Calculated properties

| formula | symmetry | functional | remark | result |
|---|---|---|---|---|
| Be2CdSe4Zn | Pc | r2SCAN+D3(BJ) | - | hole mass (harmonic mean over directions) 0.435 m_e |
| Cd2HgS4Zn | Cm | WC | - | hole mass (harmonic mean over directions) 0.252 m_e |
| Mg4S2SeTe | R3m | r²SCAN | - | hole mass (harmonic mean over directions) 0.499 m_e |
| Y2AlInO6 | P21/c | GGA-PBEsol | doubtful | hole mass (harmonic mean over directions) 2.368 m_e |
| S4TeZn5 | Imm2 | TASK | - | hole mass (harmonic mean over directions) 0.445 m_e |
| Y2ScAlN4 | Pmmm | GGA-PBEsol | - | hole mass (harmonic mean over directions) 0.303 m_e; shear modulus (Hill average) 128.7 GPa; Young's modulus (Hill average) 314.1 GPa; Poisson's ratio (Hill average) 0.220; longitudinal speed of sound in a polycrystal 8.357 km/s |
| PbS2Se2Sn5Te2 | Amm2 | r²SCAN | doubtful: the gap is so narrow that the bands may be inverted | hole mass (harmonic mean over directions) 0.168 m_e |
| Ga3AlP3Sb | Amm2 | r²SCAN | - | hole mass (harmonic mean over directions) 0.224 m_e |
| CdHfN2 | I4_1/amd | r2SCAN+rVV10 | - | hole mass (harmonic mean over directions) 0.582 m_e |
| CsPRb2 | Fm-3m | LDA | - | hole mass (harmonic mean over directions) 0.804 m_e |
| In2N5Sc2Y | C2/m | r²SCAN | - | hole mass (harmonic mean over directions) 0.668 m_e; shear modulus (Hill average) 113.3 GPa; Young's modulus (Hill average) 283.0 GPa; Poisson's ratio (Hill average) 0.249; longitudinal speed of sound in a polycrystal 7.328 km/s |
| Ca2Cu4SeS3 | Cm | r2SCAN-L | - | hole mass (harmonic mean over directions) 0.476 m_e |
| OPt3S5 | R3 | LDA | - | hole mass (harmonic mean over directions) 0.840 m_e |
| Cd3MgO8Sn2 | R-3m | GGA-PBEsol | doubtful | hole mass (harmonic mean over directions) 1.602 m_e |
| Ge5Si4Sn | Imm2 | GFN1-xTB (tight binding) | doubtful: the gap is so narrow that the bands may be inverted | hole mass (harmonic mean over directions) 0.308 m_e |
| Cu2NiO4Zr | P2/m | PBEsol+U | doubtful | hole mass (harmonic mean over directions) 2.103 m_e |